Formula	Space group	Theory	Result
Bi2Ta3Se6	P63/mcm	r2SCAN+rVV10	nearest neighbours (Ta–Se) 2.58 Å; nearest neighbours (Bi–Se) 2.92 Å
K2TbIO6	Fm-3m	r2SCAN shifted to the HSE06 gap	onset of direct absorption at 10 per μm 5.72 eV; direct absorption at 589 nm 0.00 per μm; efficiency of an ideal solar cell 0.5 μm thick by direct absorption 0.0 %
monoclinic C15H14O7	P2_1, No. 4	r2SCAN+rVV10	mean Bader basin volume (C) 7.6 Å³; mean Bader basin volume (H) 6.4 Å³; mean Bader basin volume (O) 16.7 Å³
Sn2Ge2O7	P-1	r2SCAN meta-GGA	formation energy -1.68 eV per atom